Simulation summary

Formula  Symmetry  Functional  Result
Ge6 Pd1 Yb2  Amm2  r2SCAN  number of electrons in occupied 5d states per Yb atom 1.9; occupied Yb 5d band centre relative to EF -3.83 eV; number of electrons in occupied 4f states per Yb atom 13.7; occupied Yb 4f band centre relative to EF -0.34 eV; number of electrons in occupied 4d states per Pd atom 9.2; occupied Pd 4d band centre relative to EF -4.06 eV
Br6 Ga1 Na2 Pu1  R3  HSE06  theoretical Eg 2.84 eV
ScSnF5  Immm  r2SCAN+SOC  r2SCAN+SOC band gap 3.34 eV
Ba9 O24 Sc2 Si6  R-3  r2SCAN  energy separation between the two highest valence bands 0.00 eV